Computed values

Calculations on LuVF6 (space group C2/m) with r2SCAN+U yield an electron m* (∥ b) of 6.5 m_e, an electron effective mass at 9° from the c axis of 7.0 m_e and an electron effective mass at 9° from the normal to the bc plane of 13 m_e.
Calculations on PdPtAuZn (space group P4mm) with r²SCAN yield a CIELAB lightness L* of 82, an a* coordinate in CIELAB color space of 1, a CIELAB b* of 6 and a CIELAB chroma C* of 6.
Calculations on UCl3F (space group C2/m) with r2SCAN+rVV10 yield a 2p orbital population per F atom (occupied states) of 5.4 and a DOS-weighted average of E − E_VBM over occupied F 2p states of -5.60 eV.
With r²SCAN, we obtain for Sc4Ir3Zn (space group I4/mmm) a Sc 3d contribution to N(E_F) in states per eV per Sc atom of 0.35, an Ir 5d contribution to N(E_F) in states per eV per Ir atom of 0.19 and a Zn 3d contribution to N(E_F) in states per eV per Zn atom of 0.016.
Calculations on Ba2PdBi6 (space group P-3m1) with r2SCAN+rVV10 yield a N(E_F) including spin-orbit coupling of 0.69 per eV per atom.
With r2SCAN+U+rVV10, we obtain for KCuCrCl6 (space group C2) a m_h* along a of 18 m_e.
With r²SCAN, we obtain for Bi2CuO4 (space group I4cm) an effective mass of holes in the a–b plane of 1.6 m_e and a hole effective mass along the c axis of 23 m_e.
With HSE06, we obtain for BaCuO2 (space group Cmcm) a calculated band gap of 3.05 eV.
With r²SCAN, we obtain for Rh2MoAl (space group P4/mmm) an enthalpy of formation of -0.65 eV per atom.
With r2SCAN+rVV10, we obtain for KNbI6 (space group F-43m) an energy above the convex hull of 71 meV atom⁻¹, a cohesive energy per atom of 2.80 eV per atom, a ρ of 4.17 g cm⁻³ and a formation enthalpy with spin-orbit coupling of -0.738 eV per atom.
With r²SCAN, we obtain for MgHf2ZrN4 (space group Imma) a ratio of absorption cross-section to particle volume for a small sphere suspended in water at wavelengths of 400 to 700 nm of 39 μm²/μm³ and a ratio of absorption cross-section to particle volume for a small sphere suspended in water at wavelengths of 700 to 1350 nm of 8.4 μm²/μm³.
With r²SCAN, we obtain for Sm2Mn3Cu9P7 (space group P-6) a ⟨V_Bader⟩(Sm) of 17.1 Å³, a ⟨V_Bader⟩(Mn) of 11.2 Å³, a ⟨V_Bader⟩(Cu) of 11.8 Å³ and a ⟨V_Bader⟩(P) of 18.2 Å³.